DFT results

With RPBE//rev-vdW-DF2, we obtain for SiFI2* → SiFI* + I* on the Si-terminated CoSi2(111) surface a forward barrier Ea,fwd, referenced to the adsorbed reactant of 0.06 eV.
Calculations on the RuO(C6H6)* fragmentation step giving RuO* + C6H6* on an Ru(0001) slab with RPBE//rev-vdW-DF2 yield a forward barrier Ea,fwd, referenced to the adsorbed reactant of 0.30 eV.